According to HISS, a (110) slab of Mo2Nb (I4/mmm, No. 139) (6.7 Å thin film) has an electron work function of 4.7 eV.
According to HSE12s, a (110) slab of Mo4W3Ta4 (C2/m, No. 12) (13.3 Å thin film) has an electron work function of 4.6 eV.
According to PBEsol, the (101) surface of Nb8Au (I4/mmm) (9.5 Å film) has an electron work function of 3.7 eV.
At the r2SCAN level, a slab model of the (110) surface of VNb4C5 (approximately 9 Å thick, {321} in cubic notation, with tantalum replacing the outermost niobium) shows an electron work function of 3.7 eV.
At the N12 level, a (10-11) slab of Hf4C3 (R-3m, No. 166) (14.1 Å thin film) shows an electron work function of 4.0 eV.
At the r2SCAN level, a (100) slab of CoRh (I4_1/amd, No. 141) (5.4 Å thin film) (remark: doubtful) shows an electron work function of 4.6 eV.
At the v2-sregTM level, a slab model of the (001) surface of AgHf (≈13 Å thick, Hf → Ta substitution at the outermost Hf sites) shows an electron work function of 4.7 eV.
According to r²SCAN+rVV10, a (10-10) slab of Ti2C (P-3m1, No. 164) (10.5 Å thin film) has an electron work function of 2.8 eV.